the gas-phase reaction P(CH3)3 → P(CH3)2 + CH3 by a collision-limit estimate on r2SCAN-D4//PBE0-D3(BJ) with Lindemann falloff (remark: not checked against measurements) => log10 of the upper-bound rate coefficient in s⁻¹ (300 °C, 100 Pa N2 buffer gas) -6.6
Sr-substituted polar orthorhombic HfO2 with Sr on 3.12% of cation sites and 1.56% of the O sites vacant to compensate it, (111) film at +1% biaxial strain, one quasi-random Hf31SrO63 cell, uniform polarization reversal with oxygen crossing the cation planes, through Pbcm by PBEsol (remark: not checked against measurements) => polarization switching barrier 164.0 meV per formula unit, E_reversed − E_initial (dopants fixed in place) -0.2 meV per formula unit, P_sp (half the switching charge along c) 67.1 μC/cm²